{"formula": "ordered Cd0.5Zn0.5S", "sg": "P3m1", "xc": "GGA-PBE", "calculated density [g/cm^3]": 4.364, "mean nearest-neighbour distance [Å]": 2.411, "lattice parameter a [Å]": 4.006, "unit cell dimension c [Å]": 6.624, "avg. NN distance at the Zn site (4 neighbors) [Å]": 2.404}
{"formula": "Ga2AlP3", "sg": "I-4m2", "xc": "GGA-PBEsol", "calculated density [g/cm^3]": 3.548, "mean nearest-neighbour distance [Å]": 2.359, "lattice parameter a [Å]": 3.857, "unit cell dimension c [Å]": 16.32, "avg. NN distance at the P site (4 neighbors) [Å]": 2.360}
{"formula": "W2TiRuO8", "sg": "P2/m", "xc": "GGA-PBE", "calculated density [g/cm^3]": 8.017, "mean nearest-neighbour distance [Å]": 1.959, "lattice parameter a [Å]": 4.826, "unit cell dimension b [Å]": 2.871, "unit cell dimension c [Å]": 9.638, "conventional unit-cell parameter β [°]": 91.35}
{"formula": "Hf2GeTiO8", "sg": "C222", "xc": "GGA-PBEsol", "calculated density [g/cm^3]": 6.732, "mean nearest-neighbour distance [Å]": 1.944, "lattice parameter a [Å]": 5.445, "unit cell dimension b [Å]": 10.08, "unit cell dimension c [Å]": 5.444, "avg. NN distance at the Ge site (6 neighbors) [Å]": 1.927}
{"formula": "RbGa3C5", "sg": "Amm2", "xc": "GGA-PBEsol", "calculated density [g/cm^3]": 2.905, "mean nearest-neighbour distance [Å]": 1.790, "lattice parameter a [Å]": 5.968, "unit cell dimension b [Å]": 4.871, "unit cell dimension c [Å]": 13.95, "avg. NN distance at the Ga site (3 neighbors) [Å]": 2.313}
{"formula": "stannic oxide (SnO2)", "sg": "P6_222", "xc": "r²SCAN", "calculated density [g/cm^3]": 3.650, "mean nearest-neighbour distance [Å]": 1.928, "lattice parameter a [Å]": 5.999, "unit cell dimension c [Å]": 6.599, "avg. NN distance at the Sn site (4 neighbors) [Å]": 1.928, "measured": "SnO2 (cassiterite, P42/mnm): density = 6.992 g/cm³ (X-ray density)"}
{"formula": "MnPb", "sg": "Pm-3m", "xc": "GGA-PBEsol", "calculated density [g/cm^3]": 10.53, "mean nearest-neighbour distance [Å]": 2.994, "lattice parameter a [Å]": 3.457, "avg. NN distance at the Mn site (8 neighbors) [Å]": 2.994}
{"formula": "Cu8SeS4Te3", "sg": "Cmm2", "xc": "GGA-PBEsol", "calculated density [g/cm^3]": 6.551, "mean nearest-neighbour distance [Å]": 2.370, "lattice parameter a [Å]": 6.138, "unit cell dimension b [Å]": 11.81, "unit cell dimension c [Å]": 7.683, "average distance from the Cu site to the atoms in its nearest-neighbour shell [Å]": 2.954}
{"formula": "Fe2Co3Pd3", "sg": "P-4m2", "xc": "GGA-PBEsol", "calculated density [g/cm^3]": 10.14, "mean nearest-neighbour distance [Å]": 2.553, "lattice parameter a [Å]": 3.696, "unit cell dimension c [Å]": 7.287, "avg. NN distance at the Pd site (12 neighbors) [Å]": 2.614}
{"formula": "Fe3SbO7", "sg": "R3m", "xc": "GGA-PBE", "calculated density [g/cm^3]": 4.505, "mean nearest-neighbour distance [Å]": 1.906, "lattice parameter a [Å]": 8.435, "unit cell dimension c [Å]": 7.202, "avg. NN distance at the Sb site (4 neighbors) [Å]": 1.899}
{"formula": "HfTaCN", "sg": "P3m1", "xc": "GGA-PBE", "calculated density [g/cm^3]": 13.92, "mean nearest-neighbour distance [Å]": 2.236, "lattice parameter a [Å]": 3.123, "unit cell dimension c [Å]": 5.445, "avg. NN distance at the Ta site (6 neighbors) [Å]": 2.236}
{"formula": "CsCl-type SiRu", "sg": "Pm-3m", "case": "biaxially strained by -1.6% in the (001) plane", "xc": "GGA-PBEsol", "calculated density [g/cm^3]": 8.910, "mean nearest-neighbour distance [Å]": 2.501, "min. Ru–1NN distance [Å]": 2.501, "maximum first-shell bond length around ruthenium [Å]": 2.501, "out-of-plane strain normal to (001) [%]": 0.971, "measured": "unstrained SiRu (β, B2, Pm-3m): density = 8.5 g/cm³"}
{"formula": "WMo3S6Se2", "sg": "Pm", "xc": "PBE+D3(BJ)", "calculated density [g/cm^3]": 6.335, "mean nearest-neighbour distance [Å]": 2.420, "lattice parameter a [Å]": 5.506, "unit cell dimension b [Å]": 3.183, "unit cell dimension c [Å]": 12.29, "conventional unit-cell parameter β [°]": 90.03}
{"formula": "B2 PdAl", "case": "biaxially strained by -1% in the (110) plane", "xc": "GGA-PBE", "calculated density [g/cm^3]": 7.692, "mean nearest-neighbour distance [Å]": 2.638, "min. Al–1NN distance [Å]": 2.638, "maximum first-shell bond length around aluminum [Å]": 2.672, "out-of-plane strain normal to (110) [%]": 0.909, "measured": "unstrained PdAl (cubic, Pm-3m): density = 7.812 g/cm³ (phase stable above 1128 K, X-ray)"}
{"formula": "MgHg2O3", "sg": "Cmc2_1", "xc": "GGA-PBEsol", "calculated density [g/cm^3]": 8.497, "mean nearest-neighbour distance [Å]": 2.058, "lattice parameter a [Å]": 10.64, "unit cell dimension b [Å]": 6.218, "unit cell dimension c [Å]": 5.595, "avg. NN distance at the Hg site (4 neighbors) [Å]": 2.269}
{"formula": "PbSi", "sg": "Fm-3m", "xc": "GGA-PBE", "calculated density [g/cm^3]": 7.754, "mean nearest-neighbour distance [Å]": 2.932, "lattice parameter a [Å]": 5.863, "d_min(Pb–any atom) [Å]": 2.932}
{"formula": "RuPtIr4Si6", "sg": "I-42m", "xc": "LDA", "calculated density [g/cm^3]": 11.07, "mean nearest-neighbour distance [Å]": 2.445, "avg. NN distance at the Ir site (8 neighbors) [Å]": 2.490}
{"formula": "CsBe2BO3F2", "sg": "R32", "xc": "GGA-PBEsol", "calculated density [g/cm^3]": 3.374, "mean nearest-neighbour distance [Å]": 1.625, "lattice parameter a [Å]": 4.466, "unit cell dimension c [Å]": 21.18, "avg. NN distance at the Cs site (6 neighbors) [Å]": 2.950, "measured": "a = 4.439, c = 21.125 Å (single crystal)"}
{"formula": "CdSe", "sg": "Fm-3m", "case": "started as Pnma", "xc": "PBE+D3(BJ)", "calculated density [g/cm^3]": 7.036, "mean nearest-neighbour distance [Å]": 2.827, "lattice parameter a [Å]": 5.653, "d_min(Cd–any atom) [Å]": 2.827, "measured": "CdSe (P63mc): density = 5.74 g/cm³ (300 K)"}
{"formula": "PdAu2In3", "sg": "P3m1", "xc": "GGA-PBEsol", "calculated density [g/cm^3]": 11.16, "mean nearest-neighbour distance [Å]": 2.741, "lattice parameter a [Å]": 3.523, "unit cell dimension c [Å]": 11.69, "avg. NN distance at the Pd site (6 neighbors) [Å]": 2.692}
{"formula": "Sr4Nb2O9", "sg": "P-3m1", "xc": "r²SCAN", "calculated density [g/cm^3]": 4.899, "mean nearest-neighbour distance [Å]": 2.124, "lattice parameter a [Å]": 5.783, "unit cell dimension c [Å]": 7.964, "average distance from the Sr site to the atoms in its nearest-neighbour shell [Å]": 2.756}
{"formula": "Hf2TiC3", "sg": "P-3m1", "xc": "GGA-PBEsol", "calculated density [g/cm^3]": 10.64, "mean nearest-neighbour distance [Å]": 2.243, "lattice parameter a [Å]": 3.194, "unit cell dimension c [Å]": 7.787, "avg. NN distance at the Ti site (6 neighbors) [Å]": 2.207}
{"formula": "Ta2Mo2Se7Te", "sg": "P3m1", "xc": "PBE+D3(BJ)", "calculated density [g/cm^3]": 8.100, "mean nearest-neighbour distance [Å]": 2.577, "lattice parameter a [Å]": 3.379, "unit cell dimension c [Å]": 25.59, "avg. NN distance at the Ta site (6 neighbors) [Å]": 2.585}
{"formula": "Bi2SeTe2", "sg": "C2/m", "xc": "PBE+D3(BJ)", "calculated density [g/cm^3]": 8.130, "mean nearest-neighbour distance [Å]": 2.907, "lattice parameter a [Å]": 15.40, "unit cell dimension b [Å]": 4.219, "unit cell dimension c [Å]": 9.475, "conventional unit-cell parameter β [°]": 93.34, "measured": "Bi2SeTe2 (kawazulite, R-3m): density = 7.5 g/cm³"}